When V_O near the a-SiO<sub>2</sub>/1L-MoS<sub>2</sub> interface (a-SiO<sub>2</sub> side, 3.5 Å from interface 2, site with 2 Si nearest neighbors) is calculated with TASK (remark: one site in one model; one charge is only metastable; includes a wider rearrangement of the stack; not converged with the cell's size; the same calculation in HSE06 missed its lab check), the CTL (+1/0) referenced to the VBM of single-layer MoS<sub>2</sub> is -0.20 eV.
When the S_O defect near the amorphous HfO<sub>2</sub>/1L MoS<sub>2</sub> interface (a-HfO<sub>2</sub> side, 1.4 Å from interface 2, site with 3 Hf nearest neighbors) is calculated with r²SCAN+rVV10 (remark: one site in one model; one charge is only metastable; includes a wider rearrangement of the stack; the same calculation in HSE06 missed its lab check), the CTL (+2/+1) referenced to the VBM of single-layer MoS<sub>2</sub> is 2.01 eV.